First-principles data

## (100)-oriented Si0.5Ge0.5 with a 2×1 surface whose dimer atoms each carry one H, etch step (*Ge)2(*SiH)Ge• + CH2F2(g) → (*Ge)2(*SiH)GeF + CH2F(g) (the dangling bond taking F from CH2F2), simulation box with 1.22 nm² in-plane area
HSE06-D3(BJ)//r²SCAN+rVV10 results
remark: its k-points omit Γ, so the gap may be too wide; one random arrangement of the alloy
vacuum-aligned lowest unoccupied level of the product slab, free of gaseous products: -3.56 eV

## AlAs(110) slab, otherwise clean, reaction H* + H* → H2(g) (recombinative desorption) at two bonded surface atoms (Al-H and As-H), simulation box cross-sectional area: 1.36 nm2
r²SCAN+rVV10 results
remark: its k-points omit Γ, so the gap may be too wide
lowest unoccupied energy level of the product slab with respect to vacuum, without any gaseous by-product: -3.96 eV

## α-cristobalite SiO2(101) with 2.4 –OSiMe3 and 2.4 OH per square nanometre, reaction O-H* + AlMe3 → O-AlMe2* + CH4 (first ligand exchange), simulation box cross-sectional area: 1.63 nm2
HSE06-D3(BJ)//r²SCAN+rVV10 results
lowest unoccupied energy level of the product slab with respect to vacuum, without any gaseous by-product: -0.73 eV